Compound; System; Method; Shortest bond length from Y to the ligand's phenolic O [Å]; Longest bond length from Y to the ligand's phenolic O [Å]; Yttrium–hydroxide bond length [Å]; Shortest Y–OH2 bond length [Å]; max. yttrium–water bond length r(Y–Ow) [Å]
aqueous [Y(C₆H₄O₂)(OH)(H₂O)₅] complex; "dodecahedral, singlet, ligand bound by 2 phenolic O; ligand, in any protonation state: catecholate"; B3LYP-D4/C-PCM with no outer waters; 2.250; 2.271; 2.245; 2.476; 2.637